Simulation summary

GeSb2Se2Te2 in Imm2, No. 44; PET-MAD-S 1.6 (machine-learned potential) (remark: without LO-TO splitting); ω_max(Γ) 222 1/cm